[r2SCAN molecular dynamics] bare Pt(111) slab, one impact of a neutral 6.8 eV Xe atom, angle to normal: 45°, impact parameters: 0.94 Å and 1.90 Å (two top-layer Pt atoms), slab temperature: 0 K, depth origin: topmost host atom, positive downward (remark: one trajectory, not a mean): instantaneous slab kinetic energy (t = 387.1 fs) = 1.21 eV
[r2SCAN molecular dynamics] bare Mo(110) slab, one impact of a neutral 35 eV Ar atom, incidence ⊥ surface, top-layer Mo 0.87 Å off the incident axis, another Mo 0.84 Å off it at depth 2.1 Å, slab T = 0 K, depth from the top host atom (+ below, − above) (remark: one trajectory, not a mean): instantaneous slab kinetic energy (t = 137.7 fs) = 5.03 eV, instantaneous slab kinetic energy (t = 179.3 fs) = 6.74 eV
[r2SCAN molecular dynamics] bare W(100), one impact of a neutral 8 eV He atom, incident along the normal, on a line that passes 1.21 Å from W at the top and 1.58 Å from W at the top, slab at 0 K, depths below the host's highest atom, negative above it (remark: one trajectory, not a mean): instantaneous slab kinetic energy (t = 24.3 fs) = 0.71 eV, instantaneous slab kinetic energy (t = 28.8 fs) = 0.85 eV, instantaneous slab kinetic energy (t = 32.7 fs) = 0.86 eV, instantaneous slab kinetic energy (t = 36.3 fs) = 0.84 eV, instantaneous slab kinetic energy (t = 43.4 fs) = 0.77 eV, instantaneous slab kinetic energy (t = 47 fs) = 0.73 eV
[r2SCAN molecular dynamics] Si(100)-(2×1), with one Cl on each dimer atom, one impact of a neutral 15 eV Ar atom, incident along the normal, aimed at a point 0.1 Å from the middle of the widest gap between the top atoms, on a line that passes 1.90 Å from Si 1.2 Å below the top and 0.15 Å from Si 2.5 Å below the top, slab at 0 K, depths below the host's highest atom, negative above it (remark: the total energy wasn't well conserved; one trajectory, not a mean): instantaneous slab kinetic energy (t = 48.4 fs) = 0.50 eV, instantaneous slab kinetic energy (t = 56.6 fs) = 0.58 eV, instantaneous slab kinetic energy (t = 71.4 fs) = 2.59 eV, instantaneous slab kinetic energy (t = 146.4 fs) = 2.80 eV, instantaneous slab kinetic energy (t = 314.4 fs) = 2.22 eV, instantaneous slab kinetic energy (t = 434.4 fs) = 2.10 eV
[r2SCAN molecular dynamics] bare monoclinic HfO2(-111), one impact of a neutral 25 eV Ar atom, incident along the normal, aimed at a point 0.1 Å from the highest Hf atom, on a line that passes 1.69 Å from O at the top and 0.10 Å from Hf 0.9 Å below the top, slab at 0 K, depths below the host's highest atom, negative above it (remark: one trajectory, not a mean): instantaneous slab kinetic energy (t = 39.4 fs) = 11.67 eV, instantaneous slab kinetic energy (t = 48.5 fs) = 10.33 eV, instantaneous slab kinetic energy (t = 57.3 fs) = 8.68 eV, instantaneous slab kinetic energy (t = 66.1 fs) = 8.10 eV, instantaneous slab kinetic energy (t = 108 fs) = 4.20 eV, instantaneous slab kinetic energy (t = 150 fs) = 4.30 eV
[r2SCAN molecular dynamics] two-dimensional MoS2 monolayer, one impact of a neutral 5 eV Cl atom, normally incident, aimed 1.44 Å from one top-layer S atom and 1.89 Å from another, substrate temperature 0 K, depths relative to the highest substrate atom, negative above it (remark: one trajectory, not a mean): instantaneous slab kinetic energy (t = 1.3 fs) = 0.00 eV, instantaneous slab kinetic energy (t = 13 fs) = 0.00 eV, instantaneous slab kinetic energy (t = 24.5 fs) = 0.01 eV, instantaneous slab kinetic energy (t = 36.6 fs) = 0.05 eV, instantaneous slab kinetic energy (t = 51 fs) = 0.81 eV, instantaneous slab kinetic energy (t = 65.5 fs) = 1.17 eV
[r2SCAN molecular dynamics] graphite(0001), one impact of a neutral 5 eV Ar atom, incident at 45° from the normal, on a line that passes 1.90 Å from C at the top and 1.47 Å from C at the top, slab at 0 K, depths below the host's highest atom, negative above it (remark: the total energy wasn't well conserved; one trajectory, not a mean): instantaneous slab kinetic energy (t = 80.6 fs) = 0.95 eV, instantaneous slab kinetic energy (t = 98.8 fs) = 0.99 eV, instantaneous slab kinetic energy (t = 117 fs) = 0.79 eV, instantaneous slab kinetic energy (t = 135.2 fs) = 0.80 eV, instantaneous slab kinetic energy (t = 153.3 fs) = 0.98 eV, instantaneous slab kinetic energy (t = 194.9 fs) = 1.40 eV
[r2SCAN molecular dynamics] restructured model of amorphous Si3N4 containing NH2 and NH, one impact of a neutral 15 eV Ar atom, incident along the normal, aimed at a point 0.1 Å from the middle of the widest gap between the top atoms, on a line that passes 1.87 Å from H 2.1 Å below the top and 0.54 Å from N 3.1 Å below the top, slab at 0 K, depths below the host's highest atom, negative above it (remark: the total energy wasn't well conserved; one trajectory, not a mean; a learned potential made the glass): instantaneous slab kinetic energy (t = 1.3 fs) = 0.00 eV, instantaneous slab kinetic energy (t = 8.8 fs) = 0.00 eV, instantaneous slab kinetic energy (t = 16.3 fs) = 0.01 eV, instantaneous slab kinetic energy (t = 25.3 fs) = 0.63 eV, instantaneous slab kinetic energy (t = 29.8 fs) = 2.36 eV, instantaneous slab kinetic energy (t = 38.8 fs) = 5.92 eV
[r2SCAN molecular dynamics] rearranged form of amorphous SiO2 with F, one impact of a neutral 35 eV Ar atom, incident along the normal, aimed at a point 0.1 Å from the middle of the widest gap between the top atoms, on a line that passes 1.84 Å from F 0.5 Å below the top and 1.56 Å from O 1.2 Å below the top, slab at 0 K, depths below the host's highest atom, negative above it (remark: the total energy wasn't well conserved; one trajectory, not a mean; a learned potential made the glass): instantaneous slab kinetic energy (t = 411.3 fs) = 10.49 eV, instantaneous slab kinetic energy (t = 452.8 fs) = 9.51 eV
[r2SCAN molecular dynamics] bare Cu(111) slab, one impact of a neutral 25 eV Ar atom, normally incident, aimed 1.39 Å from one top-layer Cu atom and 1.43 Å from another, substrate temperature 0 K, depths relative to the highest substrate atom, negative above it (remark: one trajectory, not a mean): instantaneous slab kinetic energy (t = 1.2 fs) = 0.00 eV, instantaneous slab kinetic energy (t = 7.1 fs) = 0.00 eV, instantaneous slab kinetic energy (t = 13 fs) = 0.00 eV, instantaneous slab kinetic energy (t = 19.1 fs) = 0.01 eV, instantaneous slab kinetic energy (t = 25.5 fs) = 0.26 eV, instantaneous slab kinetic energy (t = 30.1 fs) = 1.76 eV